Crystal & Symmetry & Case & Functional & Result \\
\hline
α-Zr$_2$N$_2$S & - & (11-20)-oriented surface, 5.4 Å film & r2SCAN meta-GGA & EA 3.05 eV \\
Pt$_3$NiCaO$_8$ & R-3m & neutral Ni$_{Pt}$ center, 26-atom cell & r2SCAN meta-GGA & net μ$_{spin}$ per cell 4 Bohr magnetons; maximum site-projected spin moment 1.701 Bohr magnetons \\
GaIrCaBa & R3m & neutral Ca$_{Ba}$ center, 28-atom cell & HSE12s & average DOS within approximately ±0.4 eV of the Fermi level 0.675 states/eV per atom \\
SrNaAs & F-43m & (1 1 0)-oriented surface, 15.1 Å film & DFT (PBEsol) & ionization potential 3.62 eV \\
TiGe2 & P6222 & - & DFT-LDA & average DOS within approximately ±0.2 eV of the Fermi level 0.449 states/eV per atom \\
Fe$_4$Mo & I4/m & (1 0 0)-oriented surface, 9.6 Å film & MACE-MPA-0 (machine-learned potential) & E$_{surf}$ 2.79 J m-2 \\
In$_2$TaTi$_3$ & P4/mmm & - & WC & average DOS within approximately ±0.2 eV of the Fermi level 0.733 states/eV per atom \\
In$_4$AuAgYb$_2$ & Amm2 & - & DFT (PBEsol) & volume 22.7 Å3/atom \\